{"compound": "molybdenum", "space_group": "Im3̄m, #229", "system": "Ag_Mo center", "method": "PBEsol on r²SCAN geometries", "remark": "not checked against measurements", "solution energy (against bulk Ag) [eV]": 1.83}
{"compound": "Si₂N₂O in the amorphous state", "system": "one H2 molecule, at one cell's lowest site, centred 2.46 Å from the nearest atom of the undisturbed glass, closest contact H to O 2.21 Å", "method": "r²SCAN+rVV10", "remark": "not checked against measurements; a learned potential made the glass", "solution energy (from the free gas, negative if bound) [eV]": 0.03, "zero-point correction to the solution energy [eV]": 0.13}
{"compound": "RhSi", "space_group": "Pnma", "system": "interstitial N, most stable site, N next to 3 Si and 1 Rh, N taken from NH3 with release of H2", "method": "PBEsol on rescaled r²SCAN geometries", "remark": "not checked against measurements", "solution energy (without zero-point energy) [eV]": 3.19, "solution energy (with zero-point energy from r2SCAN) [eV]": 2.80}
{"compound": "titanium monoaluminide", "space_group": "P4/mmm, #123", "system": "one N atom captured by the Al monovacancy, N next to 1 Al and 4 Ti, including the vacancy's formation, N taken from NH3 with release of H2, removed Al referred to the pure element", "method": "RPBE on rescaled r²SCAN geometries", "remark": "not checked against measurements; run without spin, though r2SCAN would give the crystal moments", "solution energy (without zero-point energy) [eV]": 1.12, "solution energy (with zero-point energy from r2SCAN) [eV]": 0.71}
{"compound": "Al3Sc", "space_group": "Pm-3m", "system": "interstitial F, most stable site, F taken from F2 gas", "method": "PBEsol on rescaled r²SCAN geometries", "remark": "not checked against measurements", "solution energy (without zero-point energy) [eV]": -1.90, "solution energy (with zero-point energy from r2SCAN) [eV]": -1.88}
{"compound": "gold dialuminide", "space_group": "Fm3̄m, #225", "system": "one O atom captured by the Au monovacancy, O next to 3 Al, including the vacancy's formation, O taken from H2O with release of H2, removed Au referred to the pure element", "method": "RPBE on rescaled r²SCAN geometries", "remark": "not checked against measurements", "solution energy (without zero-point energy) [eV]": 1.89, "solution energy (with zero-point energy from r2SCAN) [eV]": 1.67}
{"compound": "additional rhodium atom in the amorphous Si₃N₄ matrix", "system": "charge 0, mean over cells' lowest sites", "method": "r2SCAN meta-GGA", "remark": "not checked against measurements; a learned potential made the glass; the guest binds to a flaw of the glass in some cells", "solution energy (against bulk Rh) [eV]": 1.57, "solution energy (against a free Rh atom) [eV]": -3.83}
{"compound": "copper dialuminide", "space_group": "I4/mcm, #140", "system": "Rh_Al center, rich limits set by the pure elements or spontaneous vacancies, ignoring other compounds", "method": "r2SCAN meta-GGA", "remark": "not checked against measurements", "solution energy (Cu-rich, Rh from bulk Rh) [eV]": -0.98, "solution energy (Al-rich, Rh from bulk Rh) [eV]": -0.74}
{"compound": "hydrogenated amorphous silicon, with 10% H (modelled as H12Si108)", "system": "one NH3 molecule, at one cell's lowest site, centred 2.64 Å from the nearest atom of the undisturbed glass, closest contact H to H 1.87 Å", "method": "PBE0-D3(BJ) on r²SCAN+rVV10 geometries", "remark": "not checked against measurements; a learned potential made the glass; bonds of the glass change; counted from a lower form of the glass", "solution energy (from the free gas, negative if bound) [eV]": -1.46}
{"compound": "additional sodium atom in the amorphous Zn₂SiO₄ matrix", "system": "charge +1, Fermi level at mid-gap, mean over cells' lowest sites", "method": "HSE06 on r²SCAN geometries", "remark": "not checked against measurements; a learned potential made the glass; the glass settled further in some cells", "solution energy (against a free Na atom) [eV]": -4.05}
{"compound": "dimolybdenum nitride", "space_group": "I4₁/amd, #141", "system": "Taᵢ center", "method": "r2SCAN meta-GGA", "remark": "not checked against measurements; the host's order may not be its lowest; the perfect host can distort, which makes this less sure; the whole cell distorts, so it may depend on the cell's size; a lower, rearranged form of the interstitial may be missing; it pushes an atom of Mo off its site", "solution energy (against bulk Ta) [eV]": 5.46}
{"compound": "densified SiO₂ glass", "system": "one N2 molecule, at one cell's lowest site, centred 2.47 Å from the nearest atom of the undisturbed glass, closest contact N to O 2.67 Å", "method": "r²SCAN on r²SCAN+rVV10 geometries", "remark": "not checked against measurements; the glass is a bond-switching model", "solution energy (from the free gas, negative if bound) [eV]": 0.57}